First-principles data

| formula | symmetry | method | offset of the lowest direct bandgap above the fundamental bandgap in one-shot GW before excitonic corrections [eV] |
|---|---|---|---|
| rhombohedral Ti3PtBa4O12 | R-3m, no. 166 | G0W0 from r2SCAN | 0.13 |
| orthorhombic Sr2Si5N8 | Pmn2_1, no. 31 | G0W0 from r2SCAN | 0.04 |
| tetragonal ZrMgN2 | I4_1/amd, no. 141 | G0W0 from r2SCAN | 0.00 |
| orthorhombic Zn2BaO3 | Cmc2_1, no. 36 | G0W0 from r2SCAN | 0.00 |
| rhombohedral Sr2SeS | R-3m, no. 166 | G0W0 from r2SCAN | 0.55 |
| hexagonal InYO3 | P6_3cm, no. 185 | G0W0 from r2SCAN | 0.34 |
| Ti2SnO6 | P-31m | G0W0 from r2SCAN | 0.48 |
| ilmenite-type SnMgO3 | R-3, no. 148 | G0W0 from r2SCAN | 0.22 |
| orthorhombic MoZn3N4 | Pmn2_1, no. 31 | G0W0 from r2SCAN | 0.23 |
| m-ZrO2 | - | G0W0 from r2SCAN | 0.05 |
| rhombohedral SnCaF6 | R-3, no. 148 | G0W0 from r2SCAN | 0.03 |
| BaSc2Te4 | Pnma | G0W0 from r2SCAN | 0.00 |